Calculated properties

r2SCAN + SOC gives ThOS (space group P4/nmm, #129) a thermoelectric power of the undoped crystal parallel to the a axis at 900 K of -266 μV/K and a Seebeck coefficient along c at zero doping and T = 900 K of 51 μV/K.